{"formula": "NH₃ on α-cristobalite SiO₂(101) with 4.9 NH₂/nm²", "case": "molecular adsorption, coverage 0.61 nm⁻²", "xc": "r²SCAN+rVV10", "remark": "the surface is metastable, as it has a lower form", "shortest N-H···N hydrogen bond length, from surface H to acceptor N [Å]": 2.23, "maximum change in N–H bond length upon adsorption [Å]": 0.004}